Computed values

* beta-gallium(III) oxide, gallium monovacancy (V_Ga), tetrahedral Ga position, defect charge -3, defect conc. 1E20/cm³, carrier–phonon scattering omitted, directional avg.: r2SCAN + T-matrix and Boltzmann transport (remark: this method missed its lab check on dopants that give free carriers; the defect's scattering is probably a little low; the change in the bonds probably reaches beyond the atoms calculated; a lower structure may have been missed; this charge state may not be the stable one) κ_L (300 K, boundary MFP 20 nm) 4.83 W m-1 K-1, κ_L (300 K, boundary MFP 100 nm) 7.31 W m-1 K-1, κ_L (300 K, boundary MFP 1000 nm) 10.9 W m-1 K-1
* 4H-SiC (space group P63mc), Ni on Si's site, on the hexagonal site of Si, net spin 1 μB at charge +1 and 2 μB at charge 0: DD-r2SCAN mass-weighted structural difference ΔQ = (Σ m_i ΔR_i²)^½ between charge states +1 and 0 0.73 amu^½ Å, largest atomic displacement between the +1 and 0 charge states 0.06 angstrom
* indium gallium zinc oxide (ZnInGaO4) (space group R3m), iron on the gallium site (Fe_{Ga}), ordered model, q = +1, spin moment 4 μ_B: r²SCAN d(Fe–O) to the closest O atom 1.85 angstrom, Fe–O stretching force constant for the nearest O atom 8.6 eV/Å², iron–oxygen separation for the 2nd through 4th closest neighboring oxygen atoms 1.89 angstrom, k_stretch(Fe–O) for the 2nd–4th closest O atoms to Fe 7.3 eV/Å², 5th shortest Fe–O interatomic distance 1.89 angstrom, Fe–O stretching force constant for the 5th nearest O atom 6.5 eV/Å²
* clean GaN(10-10), reaction AlCl3(g) → AlCl2* + Cl* (dissociative adsorption; AlCl2 goes to the N atom and Cl to the Ga atom) at two top atoms that surface each other across a trough (bare Ga and bare N), 1.32 nm² cell: r2SCAN+rVV10 length of the newly formed Al-N bond in the product 1.93 angstrom, length of the newly formed Cl-Ga bond in the product 2.55 angstrom
* transition state in the aqueous cleavage of the W-O bond of WO2(OH)-OWO2OH (a cluster model of WO3) by OH⁻, 4 further explicit waters, etchant at 1 mol/L, hydrolysis; at this point: W-O breaks: B3LYP-D4/C-PCM length of the W–O bond to the leaving group 2.837 angstrom, magnitude of the unstable-mode frequency 45 cm^-1
* amorphous indium gallium zinc oxide (In:Ga:Zn = 10:1:1 in atomic ratio) with interstitial hydrogen, sample #1 (177 atoms), Fermi level at the CBM, relative to ½H2: DD-PBE0 (remark: a learned potential made the glass; not checked against measurements; includes a lasting rearrangement of the glass) lowest formation energy over all sites for a hydroxyl next to two trapped electrons at charge -1 0.05 eV
* amorphous Ga-Zn oxide (Ga:Zn = 1:1), O atom (neighbours Ga at 1.84 Å (which has 3 O), Ga at 1.87 Å (4 O), Zn at 2.09 Å (5 O); 2.57 Å from the defect) at an O vacancy (charge +1; the missing O was bonded to 2 Ga and 2 Zn; nearest metals Zn at 1.9 Å, Ga at 2.0 Å, Ga at 2.5 Å, Zn at 2.6 Å and Zn at 3.1 Å): LAK on r2SCAN geometries (remark: not checked against measurements; a learned potential made the glass; this form is never the stable one in HSE06) ¹⁷O isotropic hyperfine coupling constant -58.4 MHz, principal value of A(¹⁷O) with the smallest magnitude -50.2 MHz, oxygen-17 principal hyperfine parameter A of intermediate magnitude -50.6 MHz, principal value of A(¹⁷O) with the largest magnitude -74.3 MHz
* the gas-phase dissociative ionization e⁻ + MoOBr → MoO + Br⁺ + 2 e⁻: PBE0-D3(BJ)//ωB97X-D3(BJ) (remark: not checked against measurements) thermodynamic energy threshold E_thr at 0 K 15.81 eV